Simulation summary

## amorphous ternary oxide containing indium and zinc in a mole ratio of 1 to 5, O atom (bonded to 4 Zn; 3.47 Å from the defect) at interstitial H (charge -1; as H on metal; nearest metals Zn at 1.6 Å, Zn at 1.7 Å, Zn at 2.9 Å, Zn at 3.2 Å and Zn at 3.2 Å)
r2SCAN meta-GGA results
remark: not checked against measurements; a learned potential made the glass; usually not the lowest form at this charge; includes a lasting rearrangement of the glass; without the cell's charged background, about 0.2 eV higher per unit of positive charge; with the core hole its sign may differ
initial-state O 1s binding energy relative to the average for oxygen in the defect-free film: 0.16 eV
initial-state O 1s core-level binding energy shift relative to the same atom in the defect-free structure: 0.04 eV

## In-Ga-Zn oxide (amorphous, 4:1:1 metal atomic ratio), O atom (bonded to 2 In, 1 Ga and 1 Zn; 3.05 Å from the defect) at an O vacancy (charge +2; the missing O was bonded to 4 In; nearest metals In at 2.0 Å, In at 2.6 Å, In at 2.6 Å, In at 2.7 Å and In at 3.6 Å)
r2SCAN meta-GGA results
remark: not checked against measurements; a learned potential made the glass; includes a lasting rearrangement of the glass; without the cell's charged background, about 0.2 eV higher per unit of positive charge; with the core hole its sign may differ
initial-state O 1s binding energy relative to the average for oxygen in the defect-free film: 0.13 eV
initial-state O 1s core-level binding energy shift relative to the same atom in the defect-free structure: 0.17 eV

## amorphous Ga-Zn oxide (Ga:Zn = 1:1), O atom (bonded to 1 Ga and 2 Zn; 3.98 Å from the defect) at an O vacancy (charge +2; the missing O was bonded to 2 Ga and 1 Zn; nearest metals Ga at 3.0 Å, Zn at 3.0 Å, Ga at 3.0 Å, Ga at 3.0 Å and Ga at 3.7 Å)
r2SCAN meta-GGA results
remark: not checked against measurements; a learned potential made the glass; includes a lasting rearrangement of the glass; without the cell's charged background, about 0.2 eV higher per unit of positive charge; with the core hole its sign may differ
initial-state O 1s binding energy relative to the average for oxygen in the defect-free film: 0.03 eV
initial-state O 1s core-level binding energy shift relative to the same atom in the defect-free structure: 0.09 eV

## In-Ga-Zn oxide (amorphous, 3:1:1 metal atomic ratio), O atom (bonded to 2 In and 1 Zn; 3.52 Å from the defect) at an O vacancy with one H 3.9 Å away (charge -1; as H on metal; the missing O was bonded to 2 In and 1 Zn; the metals nearest to the vacant site are Ga at 1.1 Å, Zn at 1.8 Å, Zn at 2.0 Å, In at 3.3 Å and Zn at 3.4 Å)
r2SCAN meta-GGA results
remark: not checked against measurements; a learned potential made the glass; it may ionize in a larger cell; metals trap two of the electrons, and in HSE06 such forms are almost never as stable as charge +1; without the cell's charged background, about 0.2 eV higher per unit of positive charge; with the core hole its sign may differ
initial-state O 1s binding energy relative to the average for oxygen in the defect-free film: -0.35 eV
initial-state O 1s core-level binding energy shift relative to the same atom in the defect-free structure: 0.07 eV

## amorphous Ga-Zn oxide (Ga:Zn = 2:1), O atom (bonded to 3 Ga; 4.00 Å from the defect) at interstitial H (charge -1; as a hydroxyl; nearest metals Ga at 2.4 Å, Ga at 2.4 Å, Ga at 2.7 Å, Zn at 2.8 Å and Ga at 3.1 Å)
r2SCAN meta-GGA results
remark: not checked against measurements; a learned potential made the glass; metals trap two of the electrons; includes a lasting rearrangement of the glass; without the cell's charged background, about 0.2 eV higher per unit of positive charge; with the core hole its sign may differ
initial-state O 1s binding energy relative to the average for oxygen in the defect-free film: 0.42 eV
initial-state O 1s core-level binding energy shift relative to the same atom in the defect-free structure: 0.07 eV

## In-Ga-Zn oxide (amorphous, 2:1:3 metal atomic ratio), O atom (bonded to 1 In, 1 Ga and 1 Zn; to 1 In, 1 Ga and 2 Zn without the defect; 2.55 Å from the defect) at an O vacancy (charge 0; the missing O was bonded to 2 In, 1 Ga and 1 Zn; nearest metals In at 2.3 Å, In at 2.4 Å, Zn at 2.5 Å, Ga at 3.0 Å and Zn at 3.2 Å)
r2SCAN meta-GGA results
remark: not checked against measurements; a learned potential made the glass; with the core hole its sign may differ
initial-state O 1s binding energy relative to the average for oxygen in the defect-free film: -0.22 eV
initial-state O 1s core-level binding energy shift relative to the same atom in the defect-free structure: -0.12 eV

## amorphous ternary oxide containing indium and zinc in a mole ratio of 1 to 3, O atom (bonded to 4 Zn; 3.73 Å from the defect) at interstitial H (charge +1; as a hydroxyl; nearest metals Zn at 2.3 Å, Zn at 2.5 Å, In at 2.8 Å, In at 2.8 Å and In at 3.0 Å)
r2SCAN meta-GGA results
remark: not checked against measurements; a learned potential made the glass; includes a lasting rearrangement of the glass; without the cell's charged background, about 0.2 eV higher per unit of positive charge; with the core hole its sign may differ
initial-state O 1s binding energy relative to the average for oxygen in the defect-free film: 0.05 eV
initial-state O 1s core-level binding energy shift relative to the same atom in the defect-free structure: -0.06 eV

## amorphous ternary oxide containing gallium and zinc in a mole ratio of 1 to 2, O atom (bonded to 4 Zn; 3.13 Å from the defect) at interstitial H (charge -1; as a hydroxyl; nearest metals Zn at 2.3 Å, Zn at 2.4 Å, Zn at 2.4 Å, Zn at 2.7 Å and Ga at 2.9 Å)
r2SCAN meta-GGA results
remark: not checked against measurements; a learned potential made the glass; it may ionize in a larger cell; metals trap two of the electrons, and in HSE06 such forms are almost never as stable as charge +1; includes a lasting rearrangement of the glass; without the cell's charged background, about 0.2 eV higher per unit of positive charge; with the core hole its sign may differ
initial-state O 1s binding energy relative to the average for oxygen in the defect-free film: -0.44 eV
initial-state O 1s core-level binding energy shift relative to the same atom in the defect-free structure: -0.24 eV

## amorphous ternary oxide containing indium and gallium in a mole ratio of 1 to 2, O atom (bonded to 2 In and 2 Ga; 3.93 Å from the defect) at an O vacancy (charge +2; the missing O was bonded to 1 In and 2 Ga; nearest metals Ga at 2.1 Å, Ga at 2.4 Å, Ga at 2.8 Å, In at 3.2 Å and Ga at 3.4 Å)
r2SCAN meta-GGA results
remark: not checked against measurements; a learned potential made the glass; includes a lasting rearrangement of the glass; without the cell's charged background, about 0.2 eV higher per unit of positive charge; with the core hole its sign may differ
initial-state O 1s binding energy relative to the average for oxygen in the defect-free film: 0.21 eV
initial-state O 1s core-level binding energy shift relative to the same atom in the defect-free structure: 0.27 eV

## In-Ga-Zn oxide (amorphous, 5:1:6 metal atomic ratio), O atom (bonded to 3 In and 1 Zn; 2.83 Å from the defect) at interstitial H (charge +1; as a hydroxyl; nearest metals Zn at 2.4 Å, In at 2.5 Å, In at 2.6 Å, In at 2.7 Å and In at 3.0 Å)
r2SCAN meta-GGA results
remark: not checked against measurements; a learned potential made the glass; the structure isn't a minimum in HSE06; without the cell's charged background, about 0.2 eV higher per unit of positive charge; with the core hole its sign may differ
initial-state O 1s binding energy relative to the average for oxygen in the defect-free film: 0.07 eV
initial-state O 1s core-level binding energy shift relative to the same atom in the defect-free structure: 0.11 eV

## In-Ga-Zn oxide (amorphous, 10:1:1 metal atomic ratio), O atom (bonded to 4 In; 3.41 Å from the defect) at an O vacancy (charge +2; the missing O was bonded to 4 In; nearest metals In at 2.1 Å, In at 2.2 Å, In at 2.5 Å, In at 2.7 Å and In at 3.0 Å)
r2SCAN meta-GGA results
remark: not checked against measurements; a learned potential made the glass; includes a lasting rearrangement of the glass; without the cell's charged background, about 0.2 eV higher per unit of positive charge; with the core hole its sign may differ
initial-state O 1s binding energy relative to the average for oxygen in the defect-free film: -0.38 eV
initial-state O 1s core-level binding energy shift relative to the same atom in the defect-free structure: -0.41 eV

## amorphous In-Ga-Zn oxide (In:Ga:Zn = 3:2:1), O atom (bonded to 2 In, 1 Ga and 1 Zn; to 1 In, 1 Ga and 1 Zn without the defect; 3.34 Å from the defect) at an O vacancy (charge +2; the missing O was bonded to 1 In and 2 Ga; nearest metals Ga at 1.7 Å, In at 2.4 Å, Ga at 2.9 Å, Ga at 3.0 Å and In at 3.4 Å)
r2SCAN meta-GGA results
remark: not checked against measurements; a learned potential made the glass; includes a lasting rearrangement of the glass; without the cell's charged background, about 0.2 eV higher per unit of positive charge; with the core hole its sign may differ
initial-state O 1s binding energy relative to the average for oxygen in the defect-free film: 0.45 eV
initial-state O 1s core-level binding energy shift relative to the same atom in the defect-free structure: 0.06 eV

## amorphous ternary oxide containing indium and gallium in a mole ratio of 3 to 1, O atom (bonded to 3 In and 1 Ga; 3.18 Å from the defect) at an O vacancy (charge +2; the missing O was bonded to 2 In and 1 Ga; nearest metals In at 2.3 Å, Ga at 2.3 Å, In at 2.4 Å, Ga at 3.2 Å and In at 3.4 Å)
r2SCAN meta-GGA results
remark: not checked against measurements; a learned potential made the glass; includes a lasting rearrangement of the glass; without the cell's charged background, about 0.2 eV higher per unit of positive charge; with the core hole its sign may differ
initial-state O 1s binding energy relative to the average for oxygen in the defect-free film: 0.87 eV
initial-state O 1s core-level binding energy shift relative to the same atom in the defect-free structure: 0.36 eV

## In-Ga-Zn oxide (amorphous, 2:3:1 metal atomic ratio), O atom (bonded to 1 In and 2 Ga; 3.46 Å from the defect) at an O vacancy (charge +2; the missing O was bonded to 1 In and 2 Ga; nearest metals In at 2.0 Å, Ga at 2.3 Å, Ga at 2.5 Å, Ga at 3.5 Å and Ga at 3.7 Å)
r2SCAN meta-GGA results
remark: not checked against measurements; a learned potential made the glass; includes a lasting rearrangement of the glass; without the cell's charged background, about 0.2 eV higher per unit of positive charge; with the core hole its sign may differ
initial-state O 1s binding energy relative to the average for oxygen in the defect-free film: -0.83 eV
initial-state O 1s core-level binding energy shift relative to the same atom in the defect-free structure: -0.04 eV

## amorphous InGaZnO4 quenched at 3 K/ps, O vacancy (charge +2)
r2SCAN meta-GGA results
remark: not checked against measurements; a learned potential made the glass; without the cell's charged background, about 0.2 eV higher per unit of positive charge; with the core hole its sign may differ; some sites aren't minima in HSE06; some sites include a lasting rearrangement of the glass
initial-state O 1s binding energy shift (averaged over O atoms within 4 Å of the defect, relative to the same atoms in the defect-free structure, mean of 38 sites): 0.19 eV
lowest of 38 per-site averages of the initial-state O 1s XPS binding energy shift for oxygen within 4 Å of the defect, with respect to the same atoms in its absence: -0.21 eV
initial-state O 1s core-level shift (CLS) in binding energy, averaged over O within a 4 Å radius of the defect versus the same atoms in the pristine host, highest among 38 defect sites: 0.42 eV

## am-In2O3, O atom (bonded to 4 In; 2.55 Å from the defect) at interstitial H (charge +1; as a hydroxyl; nearest metals In at 2.4 Å, In at 2.6 Å, In at 2.7 Å, In at 2.9 Å and In at 3.0 Å)
r2SCAN meta-GGA results
remark: not checked against measurements; a learned potential made the glass; without the cell's charged background, about 0.2 eV higher per unit of positive charge; with the core hole its sign may differ
initial-state O 1s binding energy relative to the average for oxygen in the defect-free film: 0.56 eV
initial-state O 1s core-level binding energy shift relative to the same atom in the defect-free structure: 0.08 eV

## amorphous ternary oxide containing indium and gallium in a mole ratio of 1 to 1, O atom (bonded to 2 In and 2 Ga; 3.98 Å from the defect) at interstitial H (charge -1; as a hydroxyl; nearest metals Ga at 2.3 Å, In at 2.6 Å, In at 2.7 Å, Ga at 2.7 Å and Ga at 2.7 Å)
r2SCAN meta-GGA results
remark: not checked against measurements; a learned potential made the glass; metals trap two of the electrons, and in HSE06 such forms are almost never as stable as charge +1; includes a lasting rearrangement of the glass; without the cell's charged background, about 0.2 eV higher per unit of positive charge; with the core hole its sign may differ
initial-state O 1s binding energy relative to the average for oxygen in the defect-free film: 0.27 eV
initial-state O 1s core-level binding energy shift relative to the same atom in the defect-free structure: 0.02 eV

## amorphous Ga-Zn oxide (Ga:Zn = 1:5), O atom (bonded to 4 Zn; 3.87 Å from the defect) at interstitial H (charge +1; as a hydroxyl; nearest metals Zn at 2.3 Å, Zn at 2.3 Å, Zn at 2.4 Å, Zn at 2.6 Å and Zn at 2.9 Å)
r2SCAN meta-GGA results
remark: not checked against measurements; a learned potential made the glass; without the cell's charged background, about 0.2 eV higher per unit of positive charge; with the core hole its sign may differ
initial-state O 1s binding energy relative to the average for oxygen in the defect-free film: -0.02 eV
initial-state O 1s core-level binding energy shift relative to the same atom in the defect-free structure: 0.08 eV

## amorphous ternary oxide containing indium and zinc in a mole ratio of 1 to 1, O atom (bonded to 3 In and 2 Zn; to 3 In and 1 Zn without the defect; 3.66 Å from the defect) at interstitial H (charge +1; as a hydroxyl; nearest metals Zn at 2.5 Å, Zn at 2.5 Å, Zn at 2.5 Å, In at 2.7 Å and In at 2.8 Å)
r2SCAN meta-GGA results
remark: not checked against measurements; a learned potential made the glass; includes a lasting rearrangement of the glass; without the cell's charged background, about 0.2 eV higher per unit of positive charge; with the core hole its sign may differ
initial-state O 1s binding energy relative to the average for oxygen in the defect-free film: 0.28 eV
initial-state O 1s core-level binding energy shift relative to the same atom in the defect-free structure: 0.42 eV

## amorphous ternary oxide containing indium and zinc in a mole ratio of 1 to 2, O atom (bonded to 1 In and 2 Zn; to 2 In and 2 Zn without the defect; 2.53 Å from the defect) at an O vacancy with two H 4.3 Å away (charge 0; as two H on metals; the missing O was bonded to 4 In; the metals nearest to the vacant site are In at 2.2 Å, In at 2.7 Å, In at 2.7 Å, In at 2.9 Å and Zn at 3.0 Å)
r2SCAN meta-GGA results
remark: not checked against measurements; a learned potential made the glass; includes a lasting rearrangement of the glass; with the core hole its sign may differ
initial-state O 1s binding energy relative to the average for oxygen in the defect-free film: -0.39 eV
initial-state O 1s core-level binding energy shift relative to the same atom in the defect-free structure: -0.43 eV

## amorphous In-Ga-Zn oxide (In:Ga:Zn = 1:4:1), O atom (bonded to 3 Ga; 3.96 Å from the defect) at interstitial H (charge +1; as a hydroxyl; nearest metals Zn at 2.5 Å, Ga at 2.6 Å, In at 2.6 Å, Ga at 2.8 Å and Ga at 2.8 Å)
r2SCAN meta-GGA results
remark: not checked against measurements; a learned potential made the glass; includes a lasting rearrangement of the glass; without the cell's charged background, about 0.2 eV higher per unit of positive charge; with the core hole its sign may differ
initial-state O 1s binding energy relative to the average for oxygen in the defect-free film: -0.03 eV
initial-state O 1s core-level binding energy shift relative to the same atom in the defect-free structure: -0.04 eV

## In-Ga-Zn oxide (amorphous, 1:3:6 metal atomic ratio), O atom (bonded to 2 Ga and 1 Zn; 3.78 Å from the defect) at an O vacancy holding one H (charge +1; as H on metal; the missing O was bonded to 1 In, 1 Ga and 2 Zn; nearest metals Zn at 1.9 Å, Zn at 2.0 Å, Ga at 2.4 Å, In at 2.4 Å and Zn at 2.9 Å)
r2SCAN meta-GGA results
remark: not checked against measurements; a learned potential made the glass; without the cell's charged background, about 0.2 eV higher per unit of positive charge; with the core hole its sign may differ
initial-state O 1s binding energy relative to the average for oxygen in the defect-free film: 0.17 eV
initial-state O 1s core-level binding energy shift relative to the same atom in the defect-free structure: -0.01 eV

## amorphous ternary oxide containing indium and zinc in a mole ratio of 5 to 1, O atom (bonded to 3 In; 2.86 Å from the defect) at interstitial H (charge -1; as H on metal; nearest metals In at 1.9 Å, In at 2.0 Å, In at 2.9 Å, In at 3.1 Å and In at 3.3 Å)
r2SCAN meta-GGA results
remark: not checked against measurements; a learned potential made the glass; usually not the lowest form at this charge; includes a lasting rearrangement of the glass; without the cell's charged background, about 0.2 eV higher per unit of positive charge; with the core hole its sign may differ
initial-state O 1s binding energy relative to the average for oxygen in the defect-free film: -0.45 eV
initial-state O 1s core-level binding energy shift relative to the same atom in the defect-free structure: 0.09 eV

## amorphous ternary oxide containing indium and gallium in a mole ratio of 2 to 1, O atom (bonded to 2 In and 1 Ga; 3.90 Å from the defect) at an O vacancy holding one H (charge +1; as H on metal; the missing O was bonded to 2 In and 1 Ga; nearest metals In at 1.9 Å, Ga at 2.0 Å, In at 2.5 Å, In at 3.4 Å and In at 3.4 Å)
r2SCAN meta-GGA results
remark: not checked against measurements; a learned potential made the glass; without the cell's charged background, about 0.2 eV higher per unit of positive charge; with the core hole its sign may differ
initial-state O 1s binding energy relative to the average for oxygen in the defect-free film: -0.01 eV
initial-state O 1s core-level binding energy shift relative to the same atom in the defect-free structure: 0.08 eV